DFT results

| formula | symmetry | functional | result |
|---|---|---|---|
| C4H6N2O3 | #19 | r2SCAN+rVV10 | electrons per atom (filled shells, C 2p) 2.6; band centre from the valence band top (filled shells, C 2p) -4.98 eV; electrons per atom (filled shells, H 1s) 0.7; band centre from the valence band top (filled shells, H 1s) -5.77 eV; electrons per atom (filled shells, O 2p) 4.6; band centre from the valence band top (filled shells, O 2p) -3.72 eV |
| LiBi4Nb3O14 | #15 | DFT-r2SCAN | electrons per atom (filled shells, Bi 6s) 1.8; band centre from the valence band top (filled shells, Bi 6s) -7.90 eV; electrons per atom (filled shells, Bi 6p) 1.3; band centre from the valence band top (filled shells, Bi 6p) -3.63 eV; electrons per atom (filled shells, Nb 4d) 2.5; band centre from the valence band top (filled shells, Nb 4d) -3.91 eV |
| AgCuFeO4 | #12 | r2SCAN+U | electrons per atom (filled shells, O 2p) 5.0; band centre from the valence band top (filled shells, O 2p) -3.83 eV |
| Pd8CuAs2 | #8 | DFT-r2SCAN | electrons per atom (filled shells, Pd 4d) 9.3; band centre from the Fermi level (filled shells, Pd 4d) -2.84 eV; electrons per atom (filled shells, Cu 3d) 9.8; band centre from the Fermi level (filled shells, Cu 3d) -1.91 eV; electrons per atom (filled shells, As 4s) 1.6; band centre from the Fermi level (filled shells, As 4s) -12.14 eV |
| V3RuRh2 | #65 | DFT-r2SCAN | electrons per atom (filled shells, V 3d) 3.8; band centre from the Fermi level (filled shells, V 3d) -2.13 eV; electrons per atom (filled shells, Ru 4d) 7.3; band centre from the Fermi level (filled shells, Ru 4d) -2.95 eV; electrons per atom (filled shells, Rh 4d) 8.3; band centre from the Fermi level (filled shells, Rh 4d) -3.26 eV |
| Au14InSb | #38 | DFT-r2SCAN | electrons per atom (filled shells, Au 5d) 9.7; band centre from the Fermi level (filled shells, Au 5d) -4.35 eV; electrons per atom (filled shells, In 5s) 1.4; band centre from the Fermi level (filled shells, In 5s) -6.08 eV; electrons per atom (filled shells, In 5p) 2.4; band centre from the Fermi level (filled shells, In 5p) -4.44 eV |
| MnNi8 | #139 | DFT-r2SCAN | electrons per atom (filled shells, Mn 3d) 5.7; band centre from the Fermi level (filled shells, Mn 3d) -2.58 eV; electrons per atom (filled shells, Ni 3d) 8.8; band centre from the Fermi level (filled shells, Ni 3d) -2.23 eV |
| WCr7 | R-3m | DFT-r2SCAN | electrons per atom (filled shells, W 5d) 5.0; band centre from the Fermi level (filled shells, W 5d) -2.89 eV; electrons per atom (filled shells, Cr 3d) 5.0; band centre from the Fermi level (filled shells, Cr 3d) -2.51 eV |
| W2RuIr | #51 | DFT-r2SCAN | electrons per atom (filled shells, W 5d) 4.9; band centre from the Fermi level (filled shells, W 5d) -3.04 eV; electrons per atom (filled shells, Ru 4d) 7.2; band centre from the Fermi level (filled shells, Ru 4d) -2.79 eV; electrons per atom (filled shells, Ir 5d) 7.8; band centre from the Fermi level (filled shells, Ir 5d) -3.63 eV |
| Rh4PtB2 | #46 | DFT-r2SCAN | electrons per atom (filled shells, Rh 4d) 8.2; band centre from the Fermi level (filled shells, Rh 4d) -2.89 eV; electrons per atom (filled shells, Pt 5d) 8.9; band centre from the Fermi level (filled shells, Pt 5d) -3.51 eV; electrons per atom (filled shells, B 2p) 2.3; band centre from the Fermi level (filled shells, B 2p) -5.04 eV |
| lithium ytterbium tetraphosphate | #15 | DFT-r2SCAN | electrons per atom (filled shells, O 2p) 5.0; band centre from the valence band top (filled shells, O 2p) -2.81 eV |
| C2H6N6 | #14 | r2SCAN+rVV10 | electrons per atom (filled shells, C 2p) 2.6; band centre from the valence band top (filled shells, C 2p) -5.77 eV; electrons per atom (filled shells, H 1s) 0.6; band centre from the valence band top (filled shells, H 1s) -6.33 eV; electrons per atom (filled shells, N 2p) 3.4; band centre from the valence band top (filled shells, N 2p) -4.91 eV |
| La2BiAs3 | #44 | r2SCAN+rVV10 | electrons per atom (filled shells, As 4s) 1.6; band centre from the valence band top (filled shells, As 4s) -9.70 eV; electrons per atom (filled shells, As 4p) 3.9; band centre from the valence band top (filled shells, As 4p) -1.73 eV |
| Sr3LaRh8 | #160 | DFT-r2SCAN | electrons per atom (filled shells, La 5d) 2.3; band centre from the Fermi level (filled shells, La 5d) -2.28 eV; electrons per atom (filled shells, La 4f) 0.2; band centre from the Fermi level (filled shells, La 4f) -1.50 eV; electrons per atom (filled shells, Rh 4d) 8.4; band centre from the Fermi level (filled shells, Rh 4d) -1.98 eV |
| Ti3Ta4Nb4 | #12 | DFT-r2SCAN | electrons per atom (filled shells, Ti 3d) 2.8; band centre from the Fermi level (filled shells, Ti 3d) -1.28 eV; electrons per atom (filled shells, Ta 5d) 4.0; band centre from the Fermi level (filled shells, Ta 5d) -1.66 eV; electrons per atom (filled shells, Nb 4d) 4.4; band centre from the Fermi level (filled shells, Nb 4d) -1.61 eV |
| Sr2Zn4Ge3Si | #115 | DFT-r2SCAN | electrons per atom (filled shells, Zn 3d) 10; band centre from the Fermi level (filled shells, Zn 3d) -7.81 eV; electrons per atom (filled shells, Ge 4s) 1.7; band centre from the Fermi level (filled shells, Ge 4s) -8.72 eV; electrons per atom (filled shells, Ge 4p) 3.9; band centre from the Fermi level (filled shells, Ge 4p) -2.88 eV |